DFT results

Q: What does r2SCAN+D3(BJ) give for a neutral Zr vacancy (site 2 of 3) in HfZr5N6 (space group C2/m) (24-atom cell, from the pure elements) (remark: doubtful: it includes the strain energy of another functional's geometry)?
A: The formation enthalpy is 2.8 eV.

Task: estimate the DFT-LDA result for C3Ge2Si3 (space group Fmm2).
Answer: heat of formation 0.3 eV per atom

Task: estimate the DFT (PBE) result for ScInN2 (space group Pmmn).
Answer: heat of formation -1.0 eV per atom

Q: What does DFT (r2SCAN) give for AlIn (space group P4/mmm)?
A: The density of states within about 0.4 eV of the Fermi energy is 0.401 states/eV per atom.

Q: What does DFT (PBE) give for a (001) slab of gray tin (Sn) (11.6 Å layer with hydrogen surface passivation)?
A: The IP is 4.8 eV.

Task: estimate the PET-OMat-S (machine-learned potential) result for a neutral As vacancy in ilmenite-type LiAsO3 (space group R-3) (40-atom cell, from the pure elements).
Answer: formation enthalpy 10.9 eV

Task: estimate the PBE+D3(BJ) result for Hf2Se6Zr (space group C2/m).
Answer: mean interlayer spacing ⟨d⟩ 6.065 Å

Q: What does DFT (PBEsol) give for orthorhombic tridymite (O2Si) (space group C2221)?
A: The calculated largest spacing between adjacent energy levels near the Fermi level is 5.589 eV and the calculated gap between the highest occupied and lowest unoccupied levels is 5.589 eV.
In the lab, O2Si (amorphous, fused silica) shows a band gap of 9.0 eV (298 K).